Compound	Space group	System	Theory	Result
Mn4FeAs4	I4/m	(310) surface plane	r²SCAN	surface energy γ 0.61 J/m2
alpha-GeTe	-	temperature: 900, bands: hse06, carriers: electrons, doping: 19	r2SCAN's bands fitted to HSE06's (with spin-orbit coupling)	E_g used (HSE06+SOC) 0.61 eV